First-principles data

compound	system	functional	remark	isotropic HFCC for lanthanum-139 [MHz]	b(¹³⁹La) (A∥ = a_iso + 2b) [MHz]
hexagonal La2O3	La-site Zn (Zn_La), charge -2, spin 1/2, about Cs symmetry, nucleus: La with 7 O at 2.34 to 2.76 Å, 6.16 Å from the atom with the most spin	r²SCAN on HSE06 geometries	this charge is never the stable one; the isotropic part lacks core polarization	28.5	0.27